{"formula": "VPd2NiGe2", "sg": "#115", "case": "neutral Pd antisite on the vanadium site (Pd_V), periodic cell with 24 atoms", "xc": "r2SCAN", "mean outward shift of the defect site's first shell of neighbours [Å]": 0.013, "largest shift of a host atom [Å]": 0.059}
{"formula": "CaCuSb", "sg": "#194", "case": "neutral Ca monovacancy (V_Ca), 24-atom supercell, elemental reference states", "xc": "PBEsol", "formation energy [eV]": 3.35}
{"formula": "TaPd8", "sg": "#139", "xc": "PBEsol", "lowest optical phonon at the zone centre (negative if imaginary) [cm⁻¹]": 113.6}
{"formula": "PtNiGe2", "sg": "#11", "xc": "HSE06", "theoretical band gap [eV]": 0.00}